amorphous 51ZrO<sub>2</sub>–32SiO<sub>2</sub>–17HfO<sub>2</sub> (mol%) / r2SCAN (remark: a learned potential made the glass) / total dielectric constant (electronic + ionic) 14.7
amorphous Sb22Ge21Te29Se28 / r2SCAN (remark: a learned potential made the glass) / total dielectric constant (electronic + ionic) 30.0
amorphous 96.4SiO<sub>2</sub>–3.6La<sub>2</sub>O<sub>3</sub> (mol%) / r2SCAN (remark: a learned potential made the glass) / total dielectric constant (electronic + ionic) 5.32
amorphous 71.4SiO<sub>2</sub>–9.9La<sub>2</sub>O<sub>3</sub>–12.1TiO<sub>2</sub>–6.6ZrO<sub>2</sub> (mol%) / r2SCAN (remark: a learned potential made the glass) / total dielectric constant (electronic + ionic) 8.95
amorphous 81ZrO<sub>2</sub>–19La<sub>2</sub>O<sub>3</sub> (mol%) / r2SCAN (remark: a learned potential made the glass) / total dielectric constant (electronic + ionic) 24.1
amorphous 92SiO<sub>2</sub>–8GeO<sub>2</sub> (mol%) / r2SCAN (remark: a learned potential made the glass) / total dielectric constant (electronic + ionic) 3.92
amorphous Ge<sub>29</sub>Si<sub>20</sub>Te<sub>27</sub>Se<sub>24</sub> / r2SCAN (remark: a learned potential made the glass) / total dielectric constant (electronic + ionic) 15.8
amorphous Ge<sub>8</sub>Se<sub>59</sub>Te<sub>33</sub> / r2SCAN (remark: a learned potential made the glass) / total dielectric constant (electronic + ionic) 17.5
amorphous Si<sub>0.79</sub>Zr<sub>0.12</sub>Al<sub>0.09</sub>O<sub>0.82</sub>N<sub>0.757</sub> / r2SCAN (remark: a learned potential made the glass) / total dielectric constant (electronic + ionic) 8.42
amorphous Zn64Ge30Sn6 oxide / r2SCAN (remark: a learned potential made the glass) / total dielectric constant (electronic + ionic) 12.9
amorphous Hf58Si42 oxide / r2SCAN (remark: a learned potential made the glass) / total dielectric constant (electronic + ionic) 10.9
amorphous 70.1ZnO–29.9In<sub>2</sub>O<sub>3</sub> (mol%) / r2SCAN (remark: a learned potential made the glass) / total dielectric constant (electronic + ionic) 14.1
amorphous Ge32S50Te18 / r2SCAN (remark: a learned potential made the glass) / total dielectric constant (electronic + ionic) 9.22
amorphous Si43Y26Zr24B7 oxide / r2SCAN (remark: a learned potential made the glass) / total dielectric constant (electronic + ionic) 11.6
amorphous H<sub>48</sub>Si<sub>30</sub>C<sub>17</sub>N<sub>5</sub> (density 2.214 g/cm³) / r2SCAN (remark: a learned potential made the glass) / total dielectric constant (electronic + ionic) 7.64
amorphous 75.8SiO<sub>2</sub>–18.6K<sub>2</sub>O–5.6Na<sub>2</sub>O (mol%) / r2SCAN (remark: a learned potential made the glass) / total dielectric constant (electronic + ionic) 5.72